1. CdPb₅S₆ (space group C2/m), (010)-oriented surface, film thickness 18.5 Å: r2SCAN+rVV10 electron affinity 3.8 eV